DFT-r2SCAN gives the recoil ejection of AlF2 from the surface of α-Al₂O₃(0001) fluorinated with 5.1 nm⁻² terminal F and 5.1 nm⁻² bridging F (whole-group outward normal kick of AlF₂ (shared ligands counted), surface bonds 2 Al-O + 2 F-Al, Al depth 1.61 Å below the highest atom, 1.37 nm² cell at 0 K) a mean length of its Al–O bonds with the surface prior to the kick of 1.75 Å, a mean length of its F–Al bonds with the surface prior to the kick of 1.99 Å, a pre-kick mean Al-F bond length in the group of 1.75 Å, a Q_Bader(group) before recoil of 0.75 e, a q_Bader of the kicked Al (before the kick) of 2.50 e and a pre-recoil average Bader net charge of the aluminum atoms bonded to it of 2.51 e.